DFT results

- RbHgBi (P63/mmc): the relaxation of a second structure type (r2SCAN+rVV10) theoretical change of the functional's gap to the half-Heusler form 0.00 eV, change of volume to the half-Heusler form -6.8 %